- Hf2Ti2In (space group Pmmn), 2 + 2 superlattice: PET-OMat-S (machine-learned potential) bulk modulus 98 GPa
- fluorite-type NiSi2: SevenNet-0 (machine-learned potential) bulk modulus 149 GPa
- Al2CuCo2 (space group I4mm): PET-OMat-S (machine-learned potential) bulk modulus 163 GPa
- Sc2TeSe (space group R3m): PET-OMAD-S (machine-learned potential) bulk modulus 77 GPa
- Cs3RbK2Bi2 (space group P3m1): PET-OMAD-S (machine-learned potential) bulk modulus 9 GPa
- NiCoCr4B4 (space group Pmmn), SL with (m, n) = (2, 2): MACE-MPA-0 (machine-learned potential) bulk modulus 293 GPa
- GaYSi2 (space group P4/mmm): SevenNet-0 (machine-learned potential) (remark: doubtful: it relaxed to a cell whose proportions differ from the given one's by over 8%) bulk modulus 91 GPa
- GaAlAg2O4 (space group R-3m), SL with (m, n) = (1, 1): PBEsol bulk modulus 163 GPa
- Pb2SeS (space group R-3m), SL with (m, n) = (1, 1): optB86b-vdW bulk modulus 56 GPa
- TiTaCo (space group Fmmm): MACE-MPA-0 (machine-learned potential) bulk modulus 169 GPa
- Zn3Cd3Se2Te4 (space group Pm): Stillinger-Weber (force field) bulk modulus 55 GPa
- BiGa2CoLa (space group P4/mmm): vdW-DF bulk modulus 52 GPa
- AgCuBa2Sb2 (space group P-6m2), SL with (m, n) = (1, 1): r2SCAN bulk modulus 46 GPa
- Nb6TeS (space group P-3), 3 + 3 superlattice: PET-OMAD-S (machine-learned potential) bulk modulus 167 GPa
- Co3Ni3Cu2 (space group Pmm2), 1 + 1 superlattice: MACE-MPA-0 (machine-learned potential) bulk modulus 184 GPa
- Ta5V5Cu2 (space group Pmmm), 1 + 1 superlattice: PBEsol bulk modulus 193 GPa
- Sr2Ag2PBi (space group P3m1): PET-MAD-S 1.6 (machine-learned potential) bulk modulus 45 GPa
- RuKCsI6 (space group F-43m), SL with (m, n) = (1, 1): SevenNet-l3i5 (machine-learned potential) bulk modulus 8 GPa
- GaRhCoMo (space group P4/mmm), SL with (m, n) = (2, 2): PET-OMat-S (machine-learned potential) bulk modulus 198 GPa
- GaLaSe2 (space group Pmn21): MACE-MPA-0 (machine-learned potential) bulk modulus 56 GPa
- Mg2RbCsSb2 (space group P4mm): PBEsol bulk modulus 20 GPa
- Co4Fe2AlGa (space group P4/mmm), 1 + 1 superlattice: PET-OMat-S (machine-learned potential) bulk modulus 196 GPa
- AlPdY2 (space group Amm2): PET-OMat-S (machine-learned potential) bulk modulus 65 GPa
- AuIn (space group P63/mmc): PET-OMAD-S (machine-learned potential) bulk modulus 82 GPa